Calculated properties

MS-B86bl predicts that MgMo$_{3}$ (Pm-3n, #223) (constrained to the Mo$_{3}$Zn lattice) has a density of states within about 0.2 eV of the Fermi level of 0.764 states/eV per atom.

hybrid DFT (HSE06) predicts that ZnPd2Ag (Fm-3m) (on the lattice of MgPd2Ag) has a density of states within about 0.2 eV of the Fermi level of 0.138 states/eV per atom.

DFT (r2SCAN) gives rock-salt HfN (Fm-3m) (-1.2% uniaxial strain along [111]) a density of states within about 0.2 eV of the Fermi level of 0.296 states/eV per atom, a mean Fermi velocity of 11.02 10⁵ m/s, an energy relative to the unstrained cell of 1.801 meV/atom and a uniaxial stress, positive in tension of -4.152 GPa.

DFT (LDA) predicts that Sn$_{2}$Al$_{4}$NiY (R-3m, #166) has a density of states within about 0.2 eV of the Fermi level of 0.225 states/eV per atom.

DFT (LDA) gives Mg2PtPd3 (Cmmm) (+0.75% biaxial strain in the (001) plane) a density of states within about 0.2 eV of the Fermi level of 0.453 states/eV per atom.

DFT-PBEsol predicts that Co$_{5}$Ge (P-3m1, #164) has a density of states within about 0.2 eV of the Fermi level of 1.420 states/eV per atom, a spin polarisation near the Fermi level of -66.16 % and a largest spin moment on one atom of 1.666 μB.

vdW-DF2 predicts that Zn$_{6}$NSbBi$_{2}$ (Fm-3m, #225) (remark: doubtful) has a density of states within about 0.2 eV of the Fermi level of 0.652 states/eV per atom.

DFT-PBEsol predicts that Pt$_{2}$NbW (Cmmm, #65) (constrained to the WMoPt$_{2}$ lattice) has a density of states within about 0.2 eV of the Fermi level of 0.720 states/eV per atom, a mean Fermi velocity of 4.553 10⁵ m/s, a shear modulus (Hill average) of 159.3 GPa, a Young's modulus (Hill average) of 412.1 GPa, a Poisson's ratio (Hill average) of 0.293 and a longitudinal speed of sound in a polycrystal of 5.432 km/s.

DFT-PBEsol gives Heusler InNi$_{2}$U (biaxially strained by +3.6% in the (001) plane, cell otherwise fixed) a density of states within about 0.2 eV of the Fermi level of 1.681 states/eV per atom, a mean Fermi velocity of 1.683 10⁵ m/s, an energy relative to the unstrained cell of 42.22 meV/atom and a mean in-plane stress, positive in tension of 10.54 GPa.

BEEF-vdW gives Ti2Al7 (Fmmm) a density of states within about 0.2 eV of the Fermi level of 0.532 states/eV per atom.

DFT (r2SCAN) predicts that Co$_{2}$RuFeY$_{4}$ (Pm, #6) ((010) plane strained biaxially by +0.75%) has a density of states within about 0.2 eV of the Fermi level of 0.796 states/eV per atom, a spin polarisation near the Fermi level of -39.82 % and a largest spin moment on one atom of 2.196 μB.

DFT (r2SCAN) gives barium vanadium sulfide (Pm-3m, #221) (at 2 GPa) a density of states within about 0.2 eV of the Fermi level of 0.655 states/eV per atom and a spin polarisation near the Fermi level of 86.26 %.

rev-vdW-DF2 gives TaZr$_{2}$Te$_{6}$ (C2/m, #12) (+3% shear deformation between [100] and [010]) a density of states within about 0.2 eV of the Fermi level of 0.482 states/eV per atom, an energy relative to the unstrained cell of 2.271 meV/atom and a shear stress of 0.836 GPa.

r²SCAN+SOC predicts that Al2TaC2 (Immm) (at 1.5 GPa) has a density of states within about 0.2 eV of the Fermi level of 0.344 states/eV per atom.

DFT-PBEsol predicts that Mo$_{3}$Nb$_{5}$ (P4/mmm, #123) (at 20 GPa) (remark: doubtful: the k-mesh, or the interpolation on it, may be too coarse) has a density of states within about 0.2 eV of the Fermi level of 0.666 states/eV per atom.

HISS gives ZnMgCo$_{4}$La$_{2}$ (Amm2, #38) (remark: doubtful: it relaxed to a cell whose proportions differ from the given one's by over 8%) a density of states within about 0.2 eV of the Fermi level of 0.496 states/eV per atom, a spin polarisation near the Fermi level of -5.00 % and a largest spin moment on one atom of 2.018 μB.

SOGGA gives AlPtRhRu (F-43m, #216) (constrained to the RuCoPtAl lattice) a density of states within about 0.2 eV of the Fermi level of 1.314 states/eV per atom and a mean Fermi velocity of 2.346 10⁵ m/s.

DFT-PBEsol gives BiPd$_{2}$Te (P-6m2, #187) (uniaxial strain ∥ [1-100]: +1.2%) a density of states within about 0.2 eV of the Fermi level of 0.515 states/eV per atom, a mean Fermi velocity of 5.879 10⁵ m/s, an energy relative to the unstrained cell of 0.578 meV/atom and a uniaxial stress, positive in tension of 0.691 GPa.

rMS-RPBEl predicts that InRu$_{4}$Nb$_{3}$ (R-3m, #166) has a density of states within about 0.2 eV of the Fermi level of 1.034 states/eV per atom.

DFT (r2SCAN) gives RhMo$_{3}$ (Pm-3n, #223) ((110) plane strained biaxially by +0.75%) a density of states within about 0.2 eV of the Fermi level of 1.243 states/eV per atom, an energy relative to the unstrained cell of 2.082 meV/atom and a mean in-plane stress, positive in tension of 3.022 GPa.

optB88-vdW gives InNiPtMg (F-43m, #216) a density of states within about 0.2 eV of the Fermi level of 0.525 states/eV per atom and a mean Fermi velocity of 6.658 10⁵ m/s.

hybrid DFT (HSE06) gives SnLa$_{4}$Se$_{3}$ (I4/mmm, #139) a density of states within about 0.2 eV of the Fermi level of 0.330 states/eV per atom.

WC gives CdMgSTe (Amm2, #38) a density of states within about 0.2 eV of the Fermi level of 0.148 states/eV per atom.

AM05 predicts that Ru$_{3}$YB$_{2}$ (P6/mmm, #191) has a density of states within about 0.2 eV of the Fermi level of 0.618 states/eV per atom.